{"formula": "a-Si2N2O", "case": "reaction Si-O + H2O → Si-OH + H-O of one molecule with one Si-O bond, at one 1.63 Å bond picked for a low transition state, with the attacked Si bonded to 3 O and 1 N, and the leaving O to 2 Si at an angle of 120° to the bond", "xc": "PBE0-D3(BJ) on r²SCAN+rVV10 geometries", "remark": "a learned potential made the glass; the attacked bond doesn't fully break", "calculated transition-state band gap at Γ [eV]": 5.93, "calculated HOMO–LUMO gap of the product cell at Γ [eV]": 5.98}
{"formula": "a-SiO_x with x = 1.5 (simulation cell: Si44O66)", "case": "reaction Si-Si + H2O → Si-OH + H-Si of one molecule with one Si-Si bond, at one 2.33 Å bond picked as typical, with the attacked Si bonded to 3 O and 1 Si, and the leaving Si to 1 O and 3 Si at angles of 104°, 108° and 114° to the bond", "xc": "PBE0-D3(BJ) on r²SCAN+rVV10 geometries", "remark": "the glass is a bond-switching model; the highest of 2 saddles", "calculated transition-state band gap at Γ [eV]": 4.54}
{"formula": "p-OSG (SiCOH) with 2 CH3 per 3 Si (cell composition Si27C18O45H54)", "case": "reaction Si-O + H2O → Si-OH + H-O of one molecule with one Si-O bond, at one 1.63 Å bond picked as typical, with the attacked Si bonded to 3 O and 1 C, and the leaving O to 2 Si at an angle of 133° to the bond", "xc": "PBE0-D3(BJ) on r²SCAN+rVV10 geometries", "remark": "the glass is a bond-switching model", "calculated band gap at Γ of the host cell before the molecule is added [eV]": 7.82, "calculated band gap Eg of the simulation cell (Γ point, pre-reactive complex) [eV]": 7.88, "calculated transition-state band gap at Γ [eV]": 7.41, "calculated HOMO–LUMO gap of the product cell at Γ [eV]": 7.86}
{"formula": "OSG (SiCOH) with one methyl group per three Si atoms (modeled as Si30C10O55H30)", "case": "reaction Si-CH3 + NH3 → Si-NH2 + CH4 of one molecule with one Si-CH3 bond, at one 1.83 Å bond picked as typical, with the attacked Si bonded to 3 O and 1 C, and the leaving C to 3 H and 1 Si at angles of 108°, 112° and 113° to the bond", "xc": "PBE0-D3(BJ) on r²SCAN+rVV10 geometries", "remark": "the glass is a bond-switching model", "calculated band gap at Γ of the host cell before the molecule is added [eV]": 7.95, "calculated band gap Eg of the simulation cell (Γ point, pre-reactive complex) [eV]": 6.83, "calculated transition-state band gap at Γ [eV]": 6.34, "calculated HOMO–LUMO gap of the product cell at Γ [eV]": 7.04}
{"formula": "CH2-bridged OSG (SiCOH) with CH2 at 25% of the bridging sites (modeled as Si32C16O48H32)", "case": "reaction Si-O + H2O → Si-OH + H-O of one molecule with one Si-O bond, at one 1.64 Å bond picked as typical, with the attacked Si bonded to 2 O and 2 C, and the leaving O to 2 Si at an angle of 131° to the bond", "xc": "r²SCAN+rVV10", "remark": "the glass is a bond-switching model", "calculated band gap at Γ of the host cell before the molecule is added [eV]": 5.35, "calculated band gap Eg of the simulation cell (Γ point, pre-reactive complex) [eV]": 5.35, "calculated HOMO–LUMO gap of the product cell at Γ [eV]": 5.28}
{"formula": "amorphous Si36F8O68 representing fluorosilicate glass (SiOF) with 7 at.% F", "case": "reaction Si-O + HCl → Si-Cl + H-O of one molecule with one Si-O bond, at one 1.62 Å bond picked for a low product, with the attacked Si bonded to 1 F and 3 O, and the leaving O to 2 Si at an angle of 135° to the bond", "xc": "PBE0-D3(BJ) on r²SCAN+rVV10 geometries", "remark": "the glass is a bond-switching model", "calculated band gap at Γ of the host cell before the molecule is added [eV]": 8.41, "calculated band gap Eg of the simulation cell (Γ point, pre-reactive complex) [eV]": 7.90, "calculated transition-state band gap at Γ [eV]": 7.24, "calculated HOMO–LUMO gap of the product cell at Γ [eV]": 8.39}
{"formula": "Si36N22C28H54 model of a-SiCN:H at 39 at% H", "case": "reaction Si-N + HBr → Si-Br + H-N of one molecule with one Si-N bond, at one 1.77 Å bond picked for a low transition state, with the attacked Si bonded to 1 H, 1 N and 2 C, and the leaving N to 1 H and 2 Si at angles of 114° and 121° to the bond", "xc": "PBE0-D3(BJ) on r²SCAN+rVV10 geometries", "remark": "the glass is a bond-switching model; the highest of 2 saddles", "calculated transition-state band gap at Γ [eV]": 5.62}
{"formula": "a-Si:H with 10 at.% H (H12Si108 model)", "case": "reaction Si-Si + H2 → Si-H + H-Si of one molecule with one Si-Si bond, at one 2.36 Å bond picked as typical, with the attacked Si bonded to 4 Si, and the leaving Si to 4 Si at angles of 88°, 102° and 111° to the bond", "xc": "PBE0-D3(BJ) on r²SCAN+rVV10 geometries", "remark": "a learned potential made the glass", "calculated band gap at Γ of the host cell before the molecule is added [eV]": 2.23, "calculated band gap Eg of the simulation cell (Γ point, pre-reactive complex) [eV]": 2.28, "calculated transition-state band gap at Γ [eV]": 2.08, "calculated HOMO–LUMO gap of the product cell at Γ [eV]": 1.68}
{"formula": "Si46N32C26H28 model of a-SiCN:H at 21 at% H", "case": "reaction Si-C + HF → Si-F + H-C of one molecule with one Si-C bond, at one 2.03 Å bond picked for a low transition state, with the attacked Si bonded to 2 N and 2 C, and the leaving C to 4 Si at angles of 112°, 121° and 131° to the bond", "xc": "r²SCAN+rVV10", "remark": "the glass is a bond-switching model; this glass's gap and easiest reactions may be those of defects", "calculated band gap at Γ of the host cell before the molecule is added [eV]": 3.06, "calculated band gap Eg of the simulation cell (Γ point, pre-reactive complex) [eV]": 2.98, "calculated transition-state band gap at Γ [eV]": 3.04, "calculated HOMO–LUMO gap of the product cell at Γ [eV]": 3.26}
{"formula": "SiO2 glass with six Si atoms per OH group (represented by Si36O75H6)", "case": "reaction Si-O + H2 → Si-H + H-O of one molecule with one Si-O bond, at one 1.61 Å bond picked as typical, with the attacked Si bonded to 4 O, and the leaving O to 2 Si at an angle of 134° to the bond", "xc": "PBE0-D3(BJ) on r²SCAN+rVV10 geometries", "remark": "the glass is a bond-switching model", "calculated band gap at Γ of the host cell before the molecule is added [eV]": 8.18, "calculated band gap Eg of the simulation cell (Γ point, pre-reactive complex) [eV]": 8.14, "calculated transition-state band gap at Γ [eV]": 7.23, "calculated HOMO–LUMO gap of the product cell at Γ [eV]": 7.99}
{"formula": "amorphous SiOₓ with x = 1.75 (modelled as Si40O70)", "case": "reaction Si-O + H2O → Si-OH + H-O of one molecule with one Si-O bond, at one 1.63 Å bond picked as typical, with the attacked Si bonded to 4 O, and the leaving O to 2 Si at an angle of 139° to the bond", "xc": "PBE0-D3(BJ) on r²SCAN+rVV10 geometries", "remark": "the glass is a bond-switching model; the highest of 2 saddles; a higher saddle may lie on the way", "calculated transition-state band gap at Γ [eV]": 6.55}
{"formula": "SiN:H (amorphous, H content 20 at.%, model Si44N62H26)", "case": "reaction Si-N + HF → Si-F + H-N of one molecule with one Si-N bond, at one 1.76 Å bond picked as typical, with the attacked Si bonded to 4 N, and the leaving N to 1 H and 2 Si at angles of 103° and 121° to the bond", "xc": "r²SCAN+rVV10", "remark": "the glass is a bond-switching model; the attacked bond doesn't fully break", "calculated transition-state band gap at Γ [eV]": 4.35, "calculated HOMO–LUMO gap of the product cell at Γ [eV]": 4.19}